First-principles data

| Compound | Space group | Method | Formation energy from the elements [eV/atom] |
|---|---|---|---|
| Ni5SnSi3P | Cmc21 | r²SCAN | -0.43 |
| NaBeAs | P4/nmm | HSEsol | -0.48 |
| ZrRuGa | P-62m | GGA-PBE | -0.58 |
| Tb2BeS4 | Pm | r2SCAN+rVV10 | -1.93 |
| VNi4Si | Pmn2_1 | r²SCAN | -0.34 |
| CdFeMo2O8 | P2 | r2SCAN+U | -1.83 |
| CsAc2CuSe4 | I-42d | r2SCAN+rVV10 | -1.76 |
| PCl4 | P2_1 | r2SCAN+D4 | -0.80 |
| LaCuIn | P-62m | r²SCAN | -0.46 |
| brunogeierite (Fe2GeO4) | - | r2SCAN+U | -1.72 |
| LiPt2Se3 | P-3m1 | vdW-DF-cx | -0.52 |
| LaSm2Nb3O12 | I4_1/amd | r²SCAN | -3.34 |
| RhB | Fm-3m | r²SCAN | -0.05 |
| LaI5 | I4_122 | r²SCAN | -1.12 |
| V5Mo3MnSn | Cm | GGA-PBE | -0.08 |
| Ca2Zn2P2Te | R3m | r2SCAN+rVV10 | -0.96 |